First-principles data

| compound | symmetry | system | method | remark | result | observed |
|---|---|---|---|---|---|---|
| MgPtO3 | R3c | In substituting for Mg, 1 in 8 | DD-RSH-CAM | - | calculated widest gap near the Fermi level 2.563 eV; calculated gap between filled and empty levels 0.000 eV | - |
| cubic Y₂O₃ | Ia3̄, #206 | - | TM | - | calculated widest gap near the Fermi level 4.009 eV; calculated gap between filled and empty levels 4.009 eV | band gap 5.6 eV (cubic) |
| Rb2NaMnF6 | I4/mmm | Ni substituting for Mn, 1 in 4 | r2SCAN meta-GGA | doubtful: the moment doesn't fit the electron count, so bands are partly filled on this k-mesh | calculated widest gap near the Fermi level 0.921 eV; calculated gap between filled and empty levels 0.000 eV | - |
| CuGa₃As₂Se₂ | P4̄m2, #115 | Co substitutional on Cu, 1 in 4 | HSE06 hybrid DFT | doubtful: the moment doesn't fit the electron count, so bands are partly filled on this k-mesh | calculated widest gap near the Fermi level 0.986 eV; calculated gap between filled and empty levels 0.000 eV; net spin moment of the cell 2.75 μB; largest spin moment on one atom 2.359 μB | - |